Simulation summary

| Crystal | System | Theory | Remark | Segregation energy from the same sort of site in bulk CuAl2 (negative if bound) (most stable site) [eV] |
|---|---|---|---|---|
| W_Al at the (211) twin boundary in θ-CuAl<sub>2</sub> | 1.36 solute atoms per nm² | RPBE | not checked against measurements; may include another fault beside the boundary | -0.76 |